Relaxed structures from a DFT study of these cases:
- a Si dangling bond (backed by three O) with added H near the interface of SiO2 on Si(001) under 1.5% biaxial tension
- a Si dangling bond (backed by three O) near the interface of SiO2 on Si(001) under 1.5% biaxial tension

They can include metastable forms and reference structures, such as a clean host or a free molecule. Learned potentials proposed many of the starting structures, and made any amorphous part.

A periodic cell (H7O69Si133, charge -1), relaxed in r2SCAN:
209
Lattice="11.0519 0 0 0 11.0519 0 0.5807 0.1501 29.684" pbc="T T T"
O 2.863 8.329 0.172
O 8.45 2.757 0.269
Si 4.444 4.207 0.619
Si 1.697 7.23 0.602
Si 3.994 9.46 0.627
Si 1.345 1.239 0.718
Si 7.355 1.609 0.747
Si 7.598 7.504 0.75
Si 9.303 9.256 0.716
Si 9.578 3.819 0.853
Si 2.869 5.519 1.843
Si 5.681 8.332 1.906
Si 2.899 0.019 1.993
Si 5.756 2.834 2.013
Si 8.455 5.604 1.952
Si 0.098 8.34 1.95
Si 0.069 2.629 2.137
Si 8.424 11.02 2.053
Si 4.304 6.876 3.234
Si 4.317 1.414 3.3
Si 1.518 4.138 3.277
Si 9.873 6.891 3.341
Si 1.483 9.704 3.332
Si 7.084 4.23 3.361
Si 6.961 9.711 3.361
Si 9.787 1.279 3.473
Si 2.91 2.779 4.643
Si 2.908 8.275 4.599
Si 8.415 8.29 4.639
Si 5.638 0.04 4.714
Si 8.428 2.777 4.698
Si 0.175 5.506 4.682
Si 5.649 5.551 4.679
Si 0.147 11.008 4.774
Si 1.533 1.394 6.027
Si 7.037 1.41 6.045
Si 9.834 4.133 6.031
Si 4.28 4.154 6.016
Si 1.554 6.904 6.004
Si 7.044 6.925 6.019
Si 4.254 9.665 6.001
Si 9.784 9.633 6.053
Si 8.432 5.519 7.348
Si 0.149 2.754 7.387
Si 5.657 2.783 7.373
Si 2.913 5.531 7.377
Si 5.653 8.306 7.361
Si 11.194 8.257 7.357
Si 2.891 11.046 7.362
Si 8.42 11.056 7.38
Si 4.274 1.388 8.691
Si 9.808 1.374 8.739
Si 1.535 4.135 8.721
Si 7.057 4.149 8.716
Si 4.293 6.917 8.731
Si 9.82 6.878 8.703
Si 1.505 9.658 8.703
Si 7.023 9.686 8.722
Si 8.42 8.265 10.017
Si 2.924 2.756 10.064
Si 8.419 2.765 10.084
Si 5.688 5.528 10.066
Si 11.195 5.498 10.055
Si 2.889 8.301 10.067
Si 11.192 11.026 10.069
Si 5.633 11.087 10.052
Si 1.55 1.356 11.396
Si 6.987 1.409 11.426
Si 4.318 4.139 11.415
Si 9.824 4.138 11.427
Si 1.527 6.87 11.396
Si 7.071 6.905 11.414
Si 9.779 9.625 11.373
Si 4.256 9.721 11.405
Si 11.229 2.729 12.714
Si 2.956 5.521 12.747
Si 11.136 8.203 12.705
Si 5.664 8.332 12.678
Si 8.347 10.995 12.67
Si 8.45 5.522 12.794
Si 2.896 11.073 12.826
Si 5.653 2.806 12.857
Si 9.754 1.316 13.913
Si 1.458 9.565 14.003
Si 1.59 4.098 14.06
Si 4.343 6.981 14.051
Si 6.997 9.653 14.097
Si 4.274 1.422 14.244
Si 7.079 4.207 14.209
Si 9.817 6.879 14.186
Si 11.041 10.899 15.235
Si 8.524 2.695 15.368
Si 11.277 5.436 15.416
Si 2.863 8.27 15.373
Si 5.836 5.833 15.495
Si 8.381 8.299 15.476
Si 5.68 11.049 15.513
Si 3.082 3.012 15.598
O 1.048 0.88 15.946
Si 10.277 3.676 16.612
Si 7.398 1.145 16.747
Si 4.269 4.687 16.694
Si 1.815 6.616 16.714
Si 4.096 9.738 16.71
Si 9.528 9.882 16.728
Si 0.824 2.02 17.079
O 2.341 2.626 17.063
Si 7.017 7.222 17.079
O 3.049 5.664 17.246
O 8.475 11.049 17.247
H 3.187 10.673 17.433
O 5.099 4.035 17.932
O 6.87 2.036 18.008
H 9.869 4.076 17.973
O 1.026 7.245 17.989
O 10.137 9.082 18.023
Si 5.496 8.661 18.201
O 11.358 1.238 18.39
Si 6.411 3.444 18.673
O 7.645 4.514 18.665
O 9.655 6.537 18.773
Si 10.747 7.754 18.753
Si 8.082 6.077 18.953
O 6.083 9.964 19.026
O 4.915 7.622 19.335
Si 11.076 1.222 19.991
O 5.933 3.135 20.163
O 11.244 8.218 20.216
O 9.486 1.143 20.324
O 4.792 0.783 20.548
O 0.693 2.585 20.524
O 7.798 6.313 20.539
Si 5.772 10.55 20.525
O 3.301 2.928 20.633
O 0.688 10.892 20.551
Si 4.68 7.782 20.945
Si 4.769 2.354 20.977
O 1.71 4.993 21.111
O 7.178 11.025 21.123
O 3.144 7.347 21.223
Si 11.072 9.534 21.157
Si 1.88 3.364 21.3
O 5.02 9.333 21.314
O 9.474 9.762 21.278
Si 8.746 0.162 21.428
O 5.636 6.813 21.802
Si 2.405 6.143 22.029
Si 7.096 6.14 22.01
O 5.142 2.624 22.514
O 6.989 4.586 22.461
O 0.724 9.257 22.576
O 1.743 2.877 22.826
O 3.548 5.346 22.845
O 8.98 0.703 22.887
O 1.373 6.777 23.091
O 7.863 6.987 23.156
Si 6.202 3.488 23.406
H 2.136 3.377 23.548
Si 0.67 8.1 23.705
H 9.28 2.735 23.888
O 10.207 7.727 24.031
O 7.058 2.433 24.228
Si 8.458 1.492 24.25
O 5.339 4.393 24.45
Si 3.976 5.233 24.39
Si 8.732 7.303 24.494
O 7.441 11.046 24.686
O 2.739 4.39 25.043
O 4.176 6.707 25.013
O 1.406 8.605 25.045
O 8.854 5.903 25.33
O 8.131 8.511 25.391
O 5.646 8.96 25.396
H 2.854 10.65 25.424
O 9.419 1.265 25.628
Si 7.091 9.786 25.578
O 0.79 2.75 25.883
Si 4.737 7.804 26.081
Si 2.241 9.506 26.105
Si 2.065 3.644 26.313
Si 10.378 2.243 26.458
O 3.423 8.544 26.719
O 9.593 3.656 26.79
Si 9.143 5.221 26.765
O 3.219 2.722 26.978
O 5.442 4.2 27.134
O 7.005 10.314 27.147
O 5.573 6.905 27.18
O 1.66 4.825 27.337
O 1.236 10.091 27.255
O 5.434 1.481 27.48
O 10.351 6.088 27.47
O 7.762 5.371 27.607
O 10.793 1.287 27.743
Si 4.66 2.884 27.688
Si 6.165 5.513 27.78
Si 6.254 0.248 28.163
Si 0.616 5.597 28.282
Si 11.34 10.909 28.287
O 10.175 9.9 28.842
O 1.44 6.812 28.983
H 7.886 7.407 29.004
O 5.198 10.389 29.02
O 7.334 0.96 29.148
H 2.433 2.27 29.346
O 4.447 3.214 29.273
O 11.141 4.531 29.372
O 5.851 5.455 29.388
O 1.11 0.175 29.657

A periodic cell (H7O69Si133, charge -1), relaxed in r2SCAN:
209
Lattice="11.0519 0 0 0 11.0519 0 0.5807 0.1501 29.684" pbc="T T T"
O 8.476 2.748 0.238
O 2.873 8.337 0.179
Si 1.327 1.289 0.634
Si 4.55 4.19 0.617
Si 1.698 7.248 0.61
Si 4.005 9.464 0.629
Si 7.404 1.591 0.745
Si 9.333 9.254 0.731
Si 9.6 3.836 0.787
Si 7.616 7.522 0.766
Si 2.917 5.519 1.794
Si 2.869 0.038 1.94
Si 8.477 5.606 1.928
Si 5.697 8.351 1.915
Si 5.801 2.809 2.032
Si 0.123 8.352 1.978
Si 0.089 2.665 2.099
Si 8.469 11.025 2.065
Si 1.547 4.16 3.245
Si 4.317 6.886 3.222
Si 4.308 1.412 3.276
Si 9.881 6.896 3.338
Si 1.499 9.731 3.334
Si 7.115 4.238 3.357
Si 6.979 9.733 3.362
Si 9.822 1.313 3.46
Si 2.921 2.795 4.625
Si 2.922 8.291 4.591
Si 8.425 8.302 4.636
Si 5.637 0.054 4.703
Si 8.453 2.794 4.697
Si 0.197 5.518 4.668
Si 5.666 5.563 4.666
Si 0.165 11.038 4.772
Si 1.547 1.419 6.027
Si 7.041 1.43 6.032
Si 4.289 4.172 6.003
Si 9.854 4.152 6.029
Si 1.561 6.925 5.995
Si 7.051 6.941 6.015
Si 4.264 9.679 5.999
Si 9.793 9.657 6.042
Si 8.442 5.538 7.344
Si 0.16 2.774 7.39
Si 5.663 2.803 7.366
Si 2.919 5.55 7.368
Si 0.147 8.28 7.351
Si 5.66 8.322 7.361
Si 2.9 11.066 7.359
Si 8.421 11.076 7.371
Si 4.279 1.412 8.689
Si 9.807 1.396 8.735
Si 1.539 4.16 8.721
Si 7.059 4.172 8.711
Si 4.293 6.937 8.729
Si 9.822 6.905 8.7
Si 1.506 9.682 8.701
Si 7.026 9.708 8.72
Si 8.42 8.289 10.018
Si 5.634 0.057 10.052
Si 2.924 2.78 10.064
Si 8.416 2.787 10.082
Si 5.687 5.549 10.065
Si 11.194 5.524 10.054
Si 2.886 8.323 10.066
Si 11.19 11.051 10.068
Si 1.544 1.386 11.398
Si 6.983 1.433 11.428
Si 4.312 4.167 11.418
Si 9.818 4.166 11.426
Si 1.521 6.896 11.4
Si 7.064 6.932 11.414
Si 4.249 9.749 11.405
Si 9.778 9.652 11.376
Si 11.222 2.761 12.719
Si 11.132 8.231 12.713
Si 5.65 8.357 12.68
Si 8.344 11.023 12.672
Si 2.945 5.546 12.754
Si 8.44 5.549 12.795
Si 2.887 11.101 12.829
Si 5.641 2.829 12.859
Si 9.748 1.348 13.918
Si 1.45 9.597 14.015
Si 1.573 4.132 14.076
Si 4.321 7.015 14.058
Si 6.983 9.683 14.092
Si 7.062 4.234 14.206
Si 9.804 6.909 14.19
Si 4.253 1.455 14.253
Si 11.022 10.924 15.244
Si 8.508 2.729 15.368
Si 11.262 5.478 15.435
Si 2.85 8.306 15.399
Si 5.804 5.85 15.491
Si 8.356 8.323 15.473
Si 5.666 11.08 15.508
Si 3.046 3.034 15.623
O 1.016 0.882 16.003
Si 10.256 3.711 16.615
Si 7.38 1.176 16.738
Si 4.233 4.717 16.704
Si 4.097 9.778 16.729
Si 9.498 9.907 16.724
Si 1.789 6.663 16.751
Si 0.782 2.046 17.108
O 2.302 2.648 17.09
Si 6.987 7.24 17.063
O 8.455 11.083 17.246
O 3.023 5.7 17.27
H 3.192 10.717 17.453
O 5.072 4.066 17.938
O 6.841 2.057 18.003
H 9.851 4.109 17.978
O 1.008 7.295 18.037
O 10.105 9.12 18.029
Si 5.494 8.683 18.213
O 11.273 1.293 18.427
O 7.632 4.533 18.636
Si 6.392 3.472 18.658
O 9.627 6.572 18.767
Si 10.707 7.8 18.773
Si 8.054 6.101 18.918
O 6.141 9.948 19.059
O 4.875 7.658 19.342
Si 11.053 1.258 20.036
O 5.929 3.174 20.157
O 11.128 8.275 20.257
O 4.824 0.798 20.497
O 9.481 1.206 20.471
O 7.741 6.332 20.499
Si 5.79 10.556 20.537
O 0.696 2.608 20.554
O 3.3 2.923 20.647
O 0.668 10.918 20.561
Si 4.776 2.358 20.951
Si 4.644 7.818 20.951
O 1.717 4.996 21.118
O 3.119 7.362 21.247
Si 11.074 9.58 21.229
O 7.18 11.018 21.198
Si 1.891 3.374 21.331
O 4.988 9.369 21.32
O 9.51 9.876 21.535
Si 8.723 0.245 21.569
O 5.611 6.865 21.813
Si 2.395 6.145 22.048
Si 7.069 6.189 21.981
O 5.169 2.582 22.492
O 6.934 4.646 22.467
O 0.829 9.266 22.583
O 1.759 2.881 22.851
O 3.535 5.347 22.868
O 8.81 0.899 23.026
O 1.334 6.755 23.093
O 7.9 7.038 23.075
Si 6.164 3.518 23.371
H 2.033 3.388 23.626
Si 0.708 8.112 23.717
O 10.213 7.847 24.015
O 7.145 2.529 24.145
Si 7.976 1.155 24.412
Si 3.911 5.162 24.422
Si 8.751 7.336 24.428
O 5.267 4.302 24.464
O 6.997 10.889 24.594
H 10.847 1.917 24.717
O 2.653 4.375 25.073
O 4.155 6.599 25.09
O 1.477 8.553 25.053
O 8.876 5.942 25.235
O 8.087 8.528 25.313
O 5.539 8.817 25.492
Si 6.937 9.638 25.622
H 2.978 10.51 25.596
O 8.861 1.32 25.707
Si 10.356 2.144 26.094
Si 4.691 7.635 26.205
Si 2.278 9.375 26.206
O 9.528 3.605 26.444
O 0.848 2.915 26.458
Si 2.18 3.713 26.501
Si 9.264 5.168 26.616
O 3.44 2.79 26.938
O 3.383 8.345 26.859
O 7.03 10.246 27.133
O 5.753 4.11 27.152
O 10.578 5.965 27.225
O 5.636 6.794 27.239
O 10.646 0.997 27.322
O 1.252 9.916 27.331
O 5.549 1.427 27.452
O 2.043 4.971 27.538
O 7.973 5.447 27.595
Si 4.852 2.867 27.678
Si 6.377 5.457 27.814
Si 6.316 0.197 28.177
Si 0.735 5.604 28.246
Si 11.276 10.864 28.168
O 10.168 9.858 28.851
O 1.339 6.893 29.043
H 7.911 7.454 29.013
O 5.234 10.352 29.006
O 7.39 0.882 29.177
H 2.527 2.348 29.347
O 4.601 3.188 29.259
O 11.133 4.543 29.282
O 6.052 5.39 29.42
O 1.002 0.357 29.501

A periodic cell (H7O69Si133, charge -1), relaxed in r2SCAN:
209
Lattice="11.0519 0 0 0 11.0519 0 0.5807 0.1501 29.684" pbc="T T T"
O 2.865 8.325 0.158
O 8.438 2.755 0.285
Si 4.46 4.169 0.599
Si 1.706 7.213 0.579
Si 3.992 9.457 0.611
Si 1.315 1.288 0.68
Si 9.306 9.25 0.705
Si 7.357 1.604 0.781
Si 7.589 7.509 0.757
Si 9.537 3.842 0.882
Si 2.881 5.503 1.818
Si 2.867 0.029 1.948
Si 0.1 8.323 1.932
Si 5.674 8.34 1.909
Si 5.744 2.818 2.03
Si 8.418 5.612 1.981
Si 0.056 2.651 2.135
Si 8.437 11.011 2.059
Si 4.298 6.873 3.224
Si 4.29 1.403 3.291
Si 1.518 4.147 3.27
Si 9.864 6.895 3.342
Si 1.475 9.704 3.31
Si 7.058 4.229 3.379
Si 6.96 9.715 3.363
Si 9.789 1.286 3.473
Si 2.9 2.781 4.639
Si 2.901 8.278 4.586
Si 8.411 8.295 4.643
Si 5.625 0.041 4.707
Si 8.421 2.779 4.7
Si 0.173 5.512 4.679
Si 5.633 5.557 4.689
Si 0.147 11.009 4.766
Si 1.528 1.395 6.025
Si 7.026 1.413 6.043
Si 9.831 4.137 6.028
Si 4.267 4.157 6.019
Si 1.547 6.913 6
Si 7.039 6.928 6.02
Si 4.248 9.664 5.996
Si 9.78 9.641 6.051
Si 8.429 5.524 7.348
Si 0.145 2.757 7.386
Si 5.651 2.789 7.374
Si 2.904 5.538 7.378
Si 5.649 8.31 7.361
Si 11.189 8.266 7.358
Si 2.889 11.05 7.359
Si 8.413 11.063 7.378
Si 4.27 1.393 8.692
Si 9.803 1.381 8.739
Si 1.528 4.141 8.722
Si 7.053 4.156 8.716
Si 4.288 6.922 8.732
Si 9.816 6.886 8.703
Si 1.502 9.667 8.704
Si 7.019 9.692 8.722
Si 8.417 8.273 10.019
Si 2.921 2.764 10.065
Si 8.417 2.774 10.085
Si 5.686 5.536 10.069
Si 11.191 5.506 10.057
Si 2.887 8.309 10.068
Si 11.188 11.036 10.071
Si 5.631 11.094 10.053
Si 1.546 1.369 11.401
Si 6.988 1.417 11.425
Si 4.316 4.148 11.418
Si 9.821 4.148 11.431
Si 1.525 6.878 11.397
Si 7.069 6.914 11.419
Si 9.778 9.633 11.376
Si 4.254 9.73 11.408
Si 11.228 2.744 12.724
Si 11.136 8.211 12.71
Si 5.661 8.342 12.683
Si 8.348 11.007 12.672
Si 2.953 5.532 12.75
Si 8.45 5.534 12.801
Si 2.895 11.084 12.829
Si 5.657 2.814 12.854
Si 9.754 1.327 13.919
Si 1.456 9.575 14.007
Si 1.586 4.118 14.073
Si 4.339 6.991 14.056
Si 6.997 9.667 14.097
Si 4.276 1.436 14.242
Si 7.081 4.213 14.212
Si 9.82 6.888 14.196
Si 11.045 10.915 15.242
Si 8.531 2.709 15.379
Si 11.277 5.45 15.445
Si 2.859 8.281 15.38
Si 5.835 5.837 15.492
Si 8.385 8.317 15.475
Si 5.681 11.065 15.512
Si 3.091 3.031 15.595
O 1.058 0.895 15.942
Si 10.29 3.672 16.634
Si 4.267 4.704 16.706
Si 1.813 6.643 16.745
Si 4.1 9.75 16.708
Si 9.529 9.9 16.735
Si 7.396 1.162 16.751
Si 0.853 2.022 17.096
O 2.365 2.634 17.058
Si 7.022 7.222 17.062
O 8.475 11.067 17.249
O 3.051 5.685 17.255
H 3.196 10.68 17.444
O 5.099 4.047 17.939
O 6.864 2.046 18.013
H 9.874 4.066 17.993
O 1.042 7.294 18.023
O 10.129 9.102 18.034
Si 5.498 8.645 18.181
O 0.373 1.226 18.407
O 7.649 4.524 18.649
Si 6.41 3.457 18.681
O 9.666 6.544 18.735
Si 10.74 7.777 18.769
Si 8.097 6.082 18.928
O 6.127 9.93 19.002
O 4.896 7.617 19.311
Si 11.175 1.223 20.018
O 5.963 3.163 20.179
O 9.559 1.125 20.302
O 11.147 8.235 20.259
O 4.886 0.776 20.516
O 7.837 6.327 20.519
Si 5.815 10.518 20.497
O 0.784 2.551 20.579
O 0.745 10.86 20.557
O 3.373 2.886 20.774
Si 4.666 7.774 20.924
Si 4.839 2.328 21.016
O 1.776 4.93 21.123
O 7.245 10.931 21.103
O 3.148 7.318 21.226
Si 11.126 9.545 21.226
O 5.024 9.326 21.285
Si 8.779 0.227 21.415
Si 1.935 3.289 21.529
O 9.568 9.869 21.547
O 5.672 6.84 21.766
Si 2.451 6.066 22.033
Si 7.124 6.18 21.982
O 5.407 2.472 22.53
O 7.034 4.636 22.478
O 0.846 9.205 22.594
O 8.833 1.034 22.8
O 3.668 5.369 22.834
O 1.848 2.961 23.029
O 1.435 6.71 23.121
O 7.895 7.037 23.126
Si 6.29 3.507 23.401
H 10.764 3.766 23.426
H 10.072 4.051 23.507
Si 0.746 8.036 23.707
O 10.256 7.719 24.018
Si 8.243 1.266 24.273
O 7.336 2.61 24.265
Si 4.03 5.218 24.378
O 5.351 4.291 24.456
Si 8.781 7.299 24.456
O 7.386 10.982 24.695
O 4.366 6.704 24.954
O 1.434 8.541 25.074
O 2.796 4.615 25.203
O 9.511 1.489 25.256
O 8.843 5.905 25.3
O 8.189 8.521 25.374
O 5.664 8.956 25.49
H 2.912 10.576 25.461
Si 7.102 9.701 25.657
O 0.852 2.752 25.871
Si 4.769 7.741 26.113
Si 2.272 9.438 26.126
Si 10.422 2.275 26.328
Si 2.132 3.648 26.282
O 9.6 3.641 26.721
Si 9.189 5.219 26.725
O 3.437 8.449 26.741
O 3.307 2.694 26.885
O 5.554 4.161 27.127
O 5.62 6.872 27.219
O 7.111 10.336 27.166
O 1.256 10.04 27.263
O 5.497 1.453 27.445
O 10.443 6.061 27.365
O 10.66 1.161 27.518
O 1.689 4.664 27.473
Si 4.717 2.863 27.641
O 7.841 5.384 27.617
Si 6.238 5.48 27.795
Si 6.285 0.237 28.181
Si 11.305 10.89 28.215
Si 0.643 5.564 28.276
O 10.167 9.88 28.821
O 1.465 6.798 28.951
H 7.882 7.405 29.011
O 5.223 10.348 28.984
O 7.338 0.948 29.182
O 4.484 3.185 29.228
H 2.441 2.345 29.348
O 11.047 4.61 29.399
O 5.913 5.406 29.398
O 1.031 0.299 29.563

A periodic cell (H7O69Si133, net moment 1 μB), relaxed in r2SCAN:
209
Lattice="11.0519 0 0 0 11.0519 0 0.5807 0.1501 29.684" pbc="T T T"
O 2.87 8.366 0.167
O 8.463 2.767 0.257
Si 1.334 1.316 0.595
Si 4.561 4.201 0.57
Si 1.695 7.276 0.58
Si 4.01 9.489 0.593
Si 7.394 1.609 0.744
Si 7.614 7.542 0.732
Si 9.332 9.281 0.682
Si 9.576 3.865 0.797
Si 2.923 5.536 1.773
Si 2.872 0.068 1.92
Si 8.455 5.637 1.941
Si 5.699 8.369 1.898
Si 5.787 2.831 2.037
Si 0.115 8.382 1.967
Si 0.098 2.683 2.08
Si 8.475 11.036 2.064
Si 1.548 4.182 3.224
Si 4.315 6.906 3.196
Si 4.304 1.429 3.267
Si 9.877 6.923 3.327
Si 6.98 9.746 3.349
Si 1.501 9.757 3.305
Si 9.824 1.34 3.437
Si 7.099 4.26 3.351
Si 2.915 2.815 4.621
Si 2.921 8.311 4.582
Si 8.423 8.321 4.64
Si 5.637 0.071 4.697
Si 8.449 2.813 4.695
Si 0.197 5.538 4.656
Si 5.656 5.59 4.668
Si 0.165 11.056 4.763
Si 1.543 1.438 6.016
Si 7.04 1.445 6.022
Si 4.283 4.192 5.994
Si 9.853 4.174 6.016
Si 1.559 6.944 5.981
Si 7.048 6.959 6.01
Si 4.263 9.696 5.987
Si 9.792 9.679 6.033
Si 8.44 5.555 7.342
Si 0.147 8.297 7.347
Si 8.419 0.042 7.371
Si 0.155 2.793 7.387
Si 5.661 2.821 7.362
Si 2.914 5.569 7.366
Si 5.655 8.339 7.361
Si 2.899 11.082 7.355
Si 4.276 1.429 8.682
Si 9.804 1.414 8.73
Si 1.535 4.178 8.714
Si 7.056 4.188 8.704
Si 9.819 6.923 8.693
Si 4.288 6.954 8.724
Si 1.505 9.699 8.693
Si 7.023 9.725 8.715
Si 8.417 8.304 10.017
Si 5.631 0.073 10.051
Si 2.921 2.796 10.062
Si 8.412 2.802 10.082
Si 11.191 5.541 10.053
Si 5.684 5.564 10.062
Si 2.883 8.338 10.066
Si 11.187 11.066 10.065
Si 1.54 1.4 11.392
Si 6.981 1.448 11.425
Si 4.309 4.181 11.413
Si 9.813 4.181 11.421
Si 1.517 6.912 11.397
Si 7.06 6.945 11.41
Si 9.775 9.667 11.372
Si 4.245 9.764 11.4
Si 11.216 2.772 12.716
Si 11.128 8.246 12.714
Si 5.646 8.37 12.677
Si 8.343 11.035 12.674
Si 2.941 5.561 12.75
Si 8.436 5.561 12.793
Si 2.883 11.114 12.827
Si 5.638 2.841 12.856
Si 9.746 1.36 13.921
Si 1.446 9.612 14.014
Si 1.567 4.144 14.066
Si 4.317 7.027 14.054
Si 6.979 9.693 14.089
Si 4.251 1.465 14.246
Si 7.059 4.244 14.202
Si 9.799 6.92 14.186
Si 11.017 10.932 15.253
Si 8.504 2.738 15.37
Si 11.257 5.485 15.429
Si 2.846 8.318 15.395
Si 5.802 5.859 15.482
Si 8.347 8.327 15.472
Si 5.662 11.088 15.504
Si 3.045 3.049 15.608
O 1.005 0.884 16.025
Si 10.252 3.72 16.614
Si 7.374 1.182 16.738
Si 4.229 4.729 16.691
Si 1.784 6.672 16.744
Si 4.095 9.787 16.725
Si 9.489 9.907 16.726
Si 0.788 2.063 17.117
O 2.307 2.664 17.073
Si 6.983 7.235 17.058
O 8.453 11.09 17.24
O 3.019 5.71 17.255
H 3.191 10.725 17.448
O 5.064 4.066 17.919
O 6.828 2.056 18.001
H 9.844 4.123 17.972
O 0.998 7.298 18.026
O 10.097 9.12 18.028
Si 5.485 8.67 18.203
O 11.312 1.346 18.463
O 7.618 4.528 18.63
Si 6.375 3.471 18.655
O 9.617 6.564 18.748
Si 10.696 7.792 18.767
Si 8.047 6.092 18.919
O 6.146 9.919 19.055
O 4.848 7.638 19.312
Si 11.038 1.236 20.057
O 5.896 3.179 20.147
O 11.111 8.251 20.255
O 9.452 1.152 20.428
O 4.833 0.778 20.472
O 7.746 6.319 20.5
Si 5.776 10.521 20.533
O 0.654 10.888 20.552
O 0.641 2.558 20.692
O 3.287 2.869 20.7
Si 4.61 7.788 20.923
Si 4.782 2.326 20.96
O 1.69 4.924 21.173
O 3.091 7.304 21.208
Si 11.068 9.552 21.23
O 7.163 10.959 21.217
O 4.939 9.344 21.292
Si 1.89 3.308 21.401
Si 8.708 0.21 21.551
O 9.507 9.849 21.553
O 5.6 6.855 21.777
Si 7.052 6.182 21.975
Si 2.393 6.097 22.054
O 5.231 2.517 22.488
O 6.917 4.643 22.471
O 0.839 9.242 22.576
O 1.965 2.862 22.949
O 3.566 5.338 22.854
O 8.823 0.918 22.983
O 1.344 6.729 23.099
O 7.872 7.039 23.073
Si 6.172 3.497 23.375
H 1.172 2.686 23.47
Si 0.709 8.085 23.705
O 10.208 7.827 23.98
O 7.192 2.551 24.164
Si 8.024 1.175 24.387
Si 3.946 5.189 24.407
Si 8.747 7.333 24.409
O 5.243 4.239 24.466
H 10.884 2.012 24.628
O 7.055 10.912 24.602
O 4.332 6.652 24.97
O 1.451 8.533 25.055
O 2.687 4.597 25.198
O 8.876 5.94 25.222
O 8.105 8.526 25.312
O 5.565 8.893 25.536
O 8.964 1.324 25.65
Si 6.987 9.663 25.627
H 2.997 10.467 25.575
Si 10.419 2.183 26.046
Si 4.747 7.646 26.162
Si 2.295 9.334 26.187
O 0.892 2.959 26.38
O 9.562 3.611 26.432
Si 2.221 3.768 26.503
Si 9.292 5.175 26.594
O 3.395 8.283 26.815
O 3.467 2.804 26.9
O 5.798 4.115 27.136
O 7.105 10.274 27.142
O 10.62 5.969 27.183
O 5.676 6.803 27.216
O 10.744 1.016 27.257
O 1.299 9.889 27.341
O 5.579 1.435 27.422
Si 4.88 2.877 27.634
O 8.016 5.45 27.599
O 2.055 4.91 27.67
Si 6.415 5.467 27.787
Si 11.321 10.873 28.125
Si 6.339 0.211 28.153
Si 0.735 5.618 28.25
O 10.178 9.898 28.815
O 1.326 6.93 29.028
H 7.906 7.458 28.985
O 5.246 10.362 28.973
O 7.383 0.902 29.187
O 4.625 3.19 29.225
H 2.534 2.378 29.312
O 11.068 4.612 29.299
O 6.074 5.401 29.4
O 1.019 0.369 29.48
